First-principles data

Q: What does LDA give for Bi2Sc6SbTe3 (C2/m)?
A: The density of electronic states g(E) within roughly 0.4 eV on either side of the Fermi level is 0.588 states/eV per atom.

Q: What does AM05 give for the Ag-Pd-Al compound AgPd7Al8 (Cm)?
A: The density of electronic states g(E) within roughly 0.4 eV on either side of the Fermi level is 0.372 states/eV per atom.

Task: estimate the rMGGAC result for Au6Si2O7 (P2/c).
Answer: density of electronic states g(E) within roughly 0.4 eV on either side of the Fermi level 0.146 states/eV per atom

Task: estimate the HISS result for TiCoNiAl (F-43m).
Answer: density of electronic states g(E) within roughly 0.4 eV on either side of the Fermi level 0.156 states/eV per atom and spin polarization P close to the Fermi level 99.92 %

Q: What does PBEsol give for Y3As2Bi (P-3m1) (P3m1 ordering, 17% unlike pairs) (remark: doubtful: a label or description may not fit the structure that was computed)?
A: The density of electronic states g(E) within roughly 0.4 eV on either side of the Fermi level is 0.188 states/eV per atom and the relative energy vs. the P-3m1 ordering with 33% heteroatomic pairs is 0.155 meV atom⁻¹.

Task: estimate the MS2 result for the Pd-In-Sn compound Pd9InSn2 (P4/mmm).
Answer: density of electronic states g(E) within roughly 0.4 eV on either side of the Fermi level 0.623 states/eV per atom

Q: What does r2SCAN+rVV10 give for ordered HfZr0.25Ti0.75O (Cm)?
A: The density of electronic states g(E) within roughly 0.4 eV on either side of the Fermi level is 0.308 states/eV per atom.

Task: estimate the PBEsol result for the Pd-Mn compound PdMn (P4/mmm).
Answer: density of electronic states g(E) within roughly 0.4 eV on either side of the Fermi level 0.544 states/eV per atom, G_VRH 78.64 GPa, polycrystalline Young's modulus (Hill) 201.4 GPa, maximum local spin moment 3.709 μ_B, Poisson's ratio from the Hill-averaged bulk and shear moduli 0.280 and longitudinal wave velocity of the polycrystalline aggregate 5.177 km/s
As measured, PdMn (CuAuI type, P4/mmm) has an ordered moment of 4.4 μB (for Mn, 298 K, neutron diffraction).

Q: What does optB88-vdW give for ordered La4SbTe2Se0.5S0.5 (C2/m)?
A: The density of electronic states g(E) within roughly 0.4 eV on either side of the Fermi level is 0.472 states/eV per atom.

Q: What does r2SCAN+rVV10 give for the V-Mn-Fe-Mg compound VMnFeMg (P42/mmc) (remark: doubtful)?
A: The density of electronic states g(E) within roughly 0.4 eV on either side of the Fermi level is 0.468 states/eV per atom, the spin polarization P close to the Fermi level is 13.61 %, the maximum local spin moment is 3.606 μ_B and the energy per atom referenced to the F-43m atomic arrangement is 9.078 meV atom⁻¹.

Q: What does r²SCAN give for the Mo-Rh-Co-Ni compound Mo4Rh8Co3Ni (Cm) ((010)-plane biaxial strain: +2%)?
A: The density of electronic states g(E) within roughly 0.4 eV on either side of the Fermi level is 0.724 states/eV per atom, the spin polarization P close to the Fermi level is -2.63 % and the maximum local spin moment is 1.724 μ_B.

Q: What does PBEsol give for LaMn2Si2C (P4/mmm) (no spin)?
A: The density of electronic states g(E) within roughly 0.4 eV on either side of the Fermi level is 0.728 states/eV per atom and the total energy relative to the ferromagnetically initialized calculation is 3.08 meV per Mn atom.

Task: estimate the rVV10 result for TaNb2WSe8 (tantalum niobium tungsten selenide) (Pmm2).
Answer: density of electronic states g(E) within roughly 0.4 eV on either side of the Fermi level 0.611 states/eV per atom, G_VRH 22.88 GPa, polycrystalline Young's modulus (Hill) 58.98 GPa and Poisson's ratio from the Hill-averaged bulk and shear moduli 0.289

Task: estimate the HSE06 result for FeCo3Ni3 (P63/m).
Answer: density of electronic states g(E) within roughly 0.4 eV on either side of the Fermi level 0.400 states/eV per atom, spin polarization P close to the Fermi level -46.31 % and maximum local spin moment 3.236 μ_B

Task: estimate the LDA result for FeCuBa2O3S (P4/nmm) ((100)-plane biaxial strain: -1.2%).
Answer: density of electronic states g(E) within roughly 0.4 eV on either side of the Fermi level 0.399 states/eV per atom, spin polarization P close to the Fermi level -62.39 % and maximum local spin moment 3.464 μ_B

Q: What does PBEsol give for CaCu2O3 (calcium copper oxide) (Pmmn) ((001)-plane biaxial strain: -0.5%)?
A: The density of electronic states g(E) within roughly 0.4 eV on either side of the Fermi level is 0.280 states/eV per atom, the energy difference ΔE with respect to the unstrained lattice is 0.308 meV atom⁻¹ and the mean in-plane stress σ∥ (positive = tensile) is -0.890 GPa.

Q: What does PBEsol give for Ag12NiIn3 (P4/mmm) (+1.2% uniaxial strain along [001])?
A: The density of electronic states g(E) within roughly 0.4 eV on either side of the Fermi level is 0.356 states/eV per atom, the energy difference ΔE with respect to the unstrained lattice is 0.267 meV atom⁻¹ and the uniaxial stress (tension positive) is 0.607 GPa.

Task: estimate the HSE12 result for ordered Sc2MnFeSi1.5Ge0.5 (Pm) ((010)-plane biaxial strain: +1.5%).
Answer: density of electronic states g(E) within roughly 0.4 eV on either side of the Fermi level 0.253 states/eV per atom, spin polarization P close to the Fermi level -47.69 % and maximum local spin moment 4.064 μ_B

Q: What does OFR2 give for TiSn2Pt2Se10 (titanium tin platinum selenide) (C2/m) (at a pressure of 3 GPa)?
A: The density of electronic states g(E) within roughly 0.4 eV on either side of the Fermi level is 0.199 states/eV per atom.

Task: estimate the r²SCAN result for the Au-Ag-Bi-In compound Au3AgBi2In2 (Pmmm).
Answer: density of electronic states g(E) within roughly 0.4 eV on either side of the Fermi level 0.382 states/eV per atom

Q: What does HSE06 give for ordered Cu2Al0.5Ga0.5 (Pmmm)?
A: The density of electronic states g(E) within roughly 0.4 eV on either side of the Fermi level is 0.189 states/eV per atom.

Task: estimate the PBEsol result for the Co-Pt-Al compound Co5PtAl6 (Cmmm).
Answer: density of electronic states g(E) within roughly 0.4 eV on either side of the Fermi level 0.503 states/eV per atom, spin polarization P close to the Fermi level 21.00 % and maximum local spin moment 0.329 μ_B

Task: estimate the HLE17 result for In2Al6N5As3 (P3m1).
Answer: density of electronic states g(E) within roughly 0.4 eV on either side of the Fermi level 0.151 states/eV per atom

Task: estimate the rVV10 result for C10H6As4O4 (Fmmm) (+2.4% biaxial strain in the (001) plane, other dimensions held).
Answer: density of electronic states g(E) within roughly 0.4 eV on either side of the Fermi level 0.067 states/eV per atom, energy difference ΔE with respect to the unstrained lattice 0.881 meV atom⁻¹ and mean in-plane stress σ∥ (positive = tensile) 0.367 GPa